Simulation summary

Mn$_{3}$CuAu$_{2}$Sn$_{2}$ (#38) (+1% uniaxial strain parallel to [100]) was studied in vdW-DF-C09, where its average DOS within approximately ±0.2 eV of the Fermi level equals 0.714 states/eV per atom, its spin polarization ratio near the Fermi energy equals -26.35 %, its maximum local spin moment equals 3.186 μ_B, its energy difference ΔE with respect to the unstrained lattice equals 0.896 meV atom⁻¹ and its σ (uniaxial, tension positive) equals 1.102 GPa.
Within rSCAN, bcc Ru is found to have an average DOS within approximately ±0.2 eV of the Fermi level of 1.849 states/eV per atom and an E − E$_{hcp}$ of 650.4 meV atom⁻¹.